Calculated properties

Formula, Space group, Case, Method, Remark, Result, experiment
D022 zirconium trialuminide, I4/mmm, -, PBEsol, -, density of states within about 0.2 eV of the Fermi level 0.345 states/eV per atom; mean Fermi velocity 5.898 10⁵ m/s; shear modulus (Hill average) 87.14 GPa; Young's modulus (Hill average) 206.1 GPa; elastic constant C11 194.1 GPa; elastic constant C12 91.87 GPa, "ZrAl3 (tetragonal, I4/mmm): Young's modulus 196 GPa"
HfPd₂NiGe₂, P4̄m2, -, PET-OMat-S (machine-learned potential), -, elastic constant C11 133.6 GPa; elastic constant C12 141.3 GPa; elastic constant C13 86.87 GPa; elastic constant C33 205.5 GPa; elastic constant C44 -25.96 GPa, -
BaSr₃O₃, Imm2, (001)-plane biaxial strain: -0.5%, PBE0, -, calculated smallest direct gap 1.248 eV, -
CaAg₂GeS₄, I4̄2m, under uniaxial strain of -0.5% in the [001] direction, r²SCAN, -, "energy relative to the unstrained cell 0.116 meV/atom; uniaxial stress, positive in tension -0.276 GPa", -
CsICl₆, R3̄, (0001)-plane biaxial strain: -1.5%, PBEsol+D3(BJ), -, volume 26.6 Å³ per atom, -
HfIrAg, Cmcm, -, HSE06, -, calculated band gap 0.00 eV, -
C₈H₁₂S₄, P1̄, pressurized to 4.5 GPa, B1WC, -, calculated band gap 2.42 eV, -
MgCdZn₄O₆, P3, "+3% (0001) biaxial strain, out-of-plane dimension fixed", MACE-MPA-0 (machine-learned potential), -, "energy relative to the unstrained cell 17.64 meV/atom; mean in-plane stress, positive in tension 6.819 GPa", -
BiGa₂FeO₆, R3, -, PBEsol, not the ground state, lowest optical phonon at the zone centre (negative if imaginary) 117.7 cm⁻¹, -
elemental tin, Cmcm, (001)-plane biaxial strain: -1.5%, LDA, -, density of states within about 0.4 eV of the Fermi level 0.100 states/eV per atom, -
Pt₂Te, P6₃/mmc, -, r²SCAN, -, lattice constant a 3.909 Å; lattice constant c 8.869 Å; density 14.65 g/cm³; mean distance to the nearest neighbour 2.693 Å, -
Fe₅Pt₄Ni, Pmmm, -, MACE-MPA-0 (machine-learned potential), -, energy of formation -0.19 eV per atom, -
Fe₄Co₃, I4/mmm, pressurized to 12 GPa, PBEsol, -, change in volume -4.852 %, -
Ga5N3P2, R3m, +1.5% biaxial strain in the (0001) plane, r²SCAN, -, lattice constant a 3.501 Å; lattice constant c 42.45 Å; density 5.003 g/cm³; mean distance to the nearest neighbour 2.053 Å; shortest distance from Ga to its first shell of neighbours 1.947 Å; longest distance from Ga to its first shell of neighbours 2.317 Å, -
C₄H₁₂I₆O₄Ta₂, P1̄, in the unit cell of C₄H₁₂Br₆O₄Ta₂, r2SCAN+D3(BJ)-ATM, -, calculated band gap 1.70 eV, -
AlAsSSe₃, P1, under uniaxial strain of +0.8% in the [010] direction, HSE06, -, "calculated smallest direct gap 2.146 eV; energy relative to the unstrained cell 0.110 meV/atom; uniaxial stress, positive in tension 0.164 GPa", -
CaCrF6, Fm-3m, on the lattice of CaTiF6, PBEsol+DMFT, doubtful: the differences between the cells may be largely numerical noise or rounding, calculated band gap 0.68 eV, -
CdGeI₄, C2/m, -, DD-PBE0, -, calculated smallest direct gap 2.984 eV, -
Pd₆NiAg, P4/mmm, -, EAM (force field), -, volume 14.6 Å³ per atom, -
Hg₂Zn₆SeSTe₆, Cm, -, PBEsol0, -, calculated band gap 1.49 eV, -
NbPtS2TeSe, P1, -, rev-vdW-DF2, -, volume 21.7 Å³ per atom, -
cubic cesium lead trichloride, Pm3̄m, under uniaxial strain of +3% in the [110] direction, LDA, -, "energy relative to the unstrained cell 1.546 meV/atom; uniaxial stress, positive in tension 0.511 GPa", -
MnAu₉Cu₂, P4/mmm, -, OFR2, doubtful: it includes the strain energy of another functional's geometry, energy of formation -0.03 eV per atom, -
VWS3Se, P3m1, at 4 GPa, HISS, -, net moment 0.17 μB per atom, -